Simulation summary

At the r²SCAN+rVV10 level, a gain peak (mostly the antisymmetric N-H stretch of NH2 bonded to Si) in the infrared difference spectrum (after less before, reacting groups only, field normal to the surface, 20 cm-1 line width) of the step N-H* + MoO2Cl2 → N-MoO2Cl* + HCl on dimerized Si(100)-(2×1) slab with one Si–NH2 and one Si–H bond per dimer (all Si–NH2 on the same side of the row) (1.2 nm² per periodic cell) (remark: the product may have lower forms) shows a harmonic frequency ω of 3543 cm^-1.

At the PBEsol at r²SCAN's lattice level, C on N's site next to C on Si's site in beta-Si3N4 [P63/m] (charge -3, C1 symmetry, local vibrational mode: the highest of 2 found about its light atoms, mainly a stretch of C-C) (remark: further local modes may be missing) shows a harmonic frequency ω of 1450 cm^-1.

At the RPBE at r²SCAN's lattice level, the C_i defect in monoclinic ZrO2 [P21/c] (charge +4, C1 symmetry, local vibrational mode: the 3rd highest of 4, mostly of atoms other than the defect's C) (remark: its lab check passed, but had no case like this; the structure may be metastable in r2SCAN) shows a harmonic frequency ω of 1061 cm^-1.

According to RPBE at r²SCAN's lattice, the (C_O + C_O) complex in α-Al2O3 [R-3c] (charge -2, C1 symmetry, local vibrational mode: the highest of 2 found about its light atoms, shared by the defect's C and C) (remark: its lab check passed, but had no case like this) has a harmonic frequency ω of 1003 cm^-1.